Within r2SCAN, monoclinic RbEr(SeO3)Cl2 [P21/c, No. 14] is found to have a number of 3p electrons per chlorine atom in filled states of 5.6, an occupied Cl 3p band centre relative to the VBM of -0.61 eV, a number of 2p electrons per oxygen atom in filled states of 4.9 and an occupied O 2p band centre relative to the VBM of -2.44 eV. tetragonal Ti4IrPd [P4/mmm, No. 123] was studied in r2SCAN, where its number of 3d electrons per titanium atom in filled states equals 2.9, its centroid of the occupied Ti 3d PDOS (EF = 0) equals -1.70 eV, its number of 5d electrons per iridium atom in filled states equals 8.0, its centroid of the occupied Ir 5d PDOS (EF = 0) equals -3.75 eV, its number of 4d electrons per palladium atom in filled states equals 9.2 and its centroid of the occupied Pd 4d PDOS (EF = 0) equals -4.12 eV. Within r2SCAN, Sc2Se3 [C2/c] is found to have a number of 3d electrons per scandium atom in filled states of 1.6, a number of 4p electrons per selenium atom in filled states of 4.7 and an occupied Se 4p band centre relative to the VBM of -2.41 eV. triclinic Fe8O9 [P-1, No. 2] was studied in r2SCAN+U, where its number of 3d electrons per iron atom in filled states equals 6.1, its occupied Fe 3d band centre relative to the VBM equals -4.26 eV, its number of 2p electrons per oxygen atom in filled states equals 5.2 and its occupied O 2p band centre relative to the VBM equals -4.23 eV.